Simulation summary

According to PBEsol, BeCuGaSe3 (space group Cc, no. 9) (+0.5% biaxial strain in the (001) plane) has a hole effective mass (harmonic mean over directions) of 0.318 m₀, a strain energy per atom of 0.436 meV atom⁻¹ and an average in-plane normal stress (+ tensile, − compressive) of 0.753 GPa.

At the PBEsol level, Ca5B3O9F (space group Cm) (+4.5% shear strain between [100] and [010]) (remark: doubtful) shows a hole effective mass (harmonic mean over directions) of 3.039 m₀.

According to rVV10, MgSn3O4 (space group I4mm, no. 107) (on the lattice of CdSn3O4) (remark: doubtful) has a hole effective mass (harmonic mean over directions) of 2.774 m₀.

At the TM level, HfSnPtSe6 (space group R3) shows a hole effective mass (harmonic mean over directions) of 0.491 m₀.

At the r2SCAN level, Cs2KInCl4 (space group Cm, no. 8) shows a hole effective mass (harmonic mean over directions) of 0.737 m₀, a polycrystalline shear modulus in the Voigt-Reuss-Hill approximation of 4.35 GPa, a VRH Young's modulus of 11.61 GPa, a Hill-averaged Poisson ratio of 0.335 and a longitudinal sound velocity vl (polycrystalline) of 2.391 km/s.

According to optB88-vdW, W2Mo2Se3Te5 (space group P3m1) (-4.5% biaxial strain in the (0001) plane, other dimensions held) has a hole effective mass (harmonic mean over directions) of 0.567 m₀.

At the r2SCAN+D3(BJ) level, SbGa3Se6 (space group P2_1/m, no. 11) (on the lattice of SbAs3Se6) shows a hole effective mass (harmonic mean over directions) of 0.983 m₀.

According to r2SCAN, Y2ScGaN4 (space group Fmmm, no. 69) has a hole effective mass (harmonic mean over directions) of 0.381 m₀ and an energy relative to the Pmm2 ordering of 5.690 meV atom⁻¹.

According to PBEsol, Hf2RuPdAs2 (space group I-42d, no. 122) (remark: doubtful: the gap is so narrow that the bands may be inverted) has a hole effective mass (harmonic mean over directions) of 0.281 m₀.

According to r2SCAN, Zn6S5Te (space group R3, no. 146) has a hole effective mass (harmonic mean over directions) of 0.483 m₀.

According to vdW-DF-cx, C16H10HgN4O2 (space group P-1) has a hole effective mass (harmonic mean over directions) of 1.713 m₀.

According to TASK, GaB2N2As (space group Fmm2, no. 42) has a hole effective mass (harmonic mean over directions) of 0.804 m₀.

At the r2SCAN+rVV10 level, SnMg7S6Se2 (space group P3m1) shows a hole effective mass (harmonic mean over directions) of 3.618 m₀.

At the PBEsol level, InCu7O4 (space group C2/m, no. 12) (remark: doubtful: the gap is so narrow that the bands may be inverted) shows a hole effective mass (harmonic mean over directions) of 1.362 m₀.

According to PBEsol, vacancy-ordered double perovskite Rb2PtCl6 (space group Fm-3m, no. 225) (-0.5% biaxial strain in the (001) plane) (remark: doubtful) has a hole effective mass (harmonic mean over directions) of 2.545 m₀.

According to PBEsol, BaSrTi2O6 (space group P4/mmm, no. 123) (on the lattice of BaSrZr2O6) (remark: doubtful) has a hole effective mass (harmonic mean over directions) of 1.279 m₀.

According to TPSS, matlockite-type BaFI (space group P4/nmm) (remark: doubtful) has a hole effective mass (harmonic mean over directions) of 0.902 m₀.

According to PBEsol, InGaMgO4 (space group R3m, no. 160) (remark: doubtful) has a hole effective mass (harmonic mean over directions) of 2.822 m₀.

According to PBEsol, Mg3Cd2HgTe6 (space group Cm, no. 8) (+3% uniaxial strain along [100]) has a hole effective mass (harmonic mean over directions) of 0.297 m₀, a strain energy per atom of 3.273 meV atom⁻¹ and a uniaxial stress σ (positive in tension) of 1.071 GPa.

According to optB88-vdW, Hf3ZrS8 (space group R-3m, no. 166) (+1.2% uniaxial strain along [1-100]) has a hole effective mass (harmonic mean over directions) of 0.354 m₀.

According to r2SCAN+D4, C6H18AlCl3N2 (space group Pnma) (+2% uniaxial strain along [100]) (remark: doubtful) has a hole effective mass (harmonic mean over directions) of 3.170 m₀.

According to r2SCAN, Sc2Al2B3N7 (space group Imm2, no. 44) (on the lattice of Ga2Al2B3N7) (remark: doubtful) has a hole effective mass (harmonic mean over directions) of 1.747 m₀.

At the r2SCAN+D4 level, C14H12N2Se4 (space group P-1) (at 2 GPa) shows a hole effective mass (harmonic mean over directions) of 2.206 m₀.

At the r2SCAN level, SnSiO4 (space group P312) (P312 order with 88% unlike pairs) shows a hole effective mass (harmonic mean over directions) of 3.111 m₀ and an energy relative to the P63 ordering of -1.170 meV atom⁻¹.